Calculated properties

r2SCAN+U predicts that SrLaCuFeO₅ (Pmm2, #25) has an E_form of -2.44 eV atom⁻¹.
r2SCAN+rVV10 gives K₂Na₂PdSe₃ (Cmcm, #63) an E_form of -1.06 eV atom⁻¹.